Calculations on the reaction Ru(Cp)* + H* → Ru* + CpH* on Ru(10-15) with rev-vdW-DF2 (remark: this method missed its lab check; the saddle is only one stage's, and another may be higher; the barrier may be far too high, as the path may not begin at the reactant's lowest pose; DFT didn't follow the whole path) yield an ETS − EIS, with the reactants adsorbed separately as the initial state of 1.62 eV.